Task: estimate the optB88-vdW//rev-vdW-DF2 result for N₂H₄* → 2 NH₂* on (CH₃)₃CN-precovered Mo(110) (1.7 (CH₃)₃CN/nm²) (1.75 nm² cell) (remark: the same calculation in rev-vdW-DF2 missed its lab check on clean surfaces' barriers; any barrier to entering the layer is left out).
Answer: transition-state energy relative to the gas-phase reactant -1.44 eV

Q: What does RPBE//rev-vdW-DF2 give for the reaction Ru(acac)2(CO)2* → Ru(acac)(CO)2* + acac* on Ru(0001) precovered with 5.7 NH per nm² (1.59 nm² cell, acac: acetylacetonate) (remark: any barrier to entering the layer is left out; DFT didn't follow the whole path)?
A: The transition-state energy relative to the gas-phase reactant is 1.89 eV.